Calculated properties

Crystal & System & Method & Remark & Harmonic wavenumber [cm-1] \\
\hline
β-Si3N4(0001) functionalized with NH2 at 6.0/nm² and NH at 6.0/nm² & band of the symmetric Hf-O stretch of O bonded to C and Hf (one mode per cell) at the reacting site after the step N-H* + Hf(OMe)4 → N-Hf(OMe)3* + MeOH, A_cell = 1.5 nm² & r²SCAN+rVV10 & such values missed their lab check in r2SCAN+rVV10; the product may have lower forms; less sure, as it couples to atoms that were held & 485 \\
hydroxylated (-111) surface of monoclinic HfO2 with 2.3 terminal OH/nm² and 2.3 bridging OH/nm² & band of the bend of OH bonded to two Hf (mixed with the Hf-O stretch of OH bonded to two Hf; the 2nd highest in wavenumber of 3 such; one mode per cell) at the reacting site before the step O-HfCl3* + H2O → O-HfCl2(OH)* + HCl (earlier: HfCl4 binds at O-H and loses Cl as HCl), A_cell = 1.3 nm² & DFT-PBEsol & such values missed their lab check in r2SCAN+rVV10; less sure, as it couples to atoms that were held & 597 \\